First-principles data

Q: What does revTPSS give for NaAgBaCoV2O8 [P3m1]?
A: The net magnetization is 0.21 μB/atom.

Q: What does HLE17 give for zinc telluride (ZnTe) [P6422]?
A: The me* is 0.09 m0.
Experimentally, ZnTe (F-43m) has an electron mass of 0.124 m_e.

Q: What does PET-OMat-S (machine-learned potential) give for Ta3Fe5 [Cmmm]?
A: The wavenumber of the lowest-lying optical phonon at the Brillouin zone centre (negative if imaginary) is 82.67 cm⁻¹.

Q: What does rev-vdW-DF2 give for Pb2SnS3 [Amm2] (uniaxial strain ε = -1% along [001])?
A: The volume per atom is 25.1 Å³ per atom.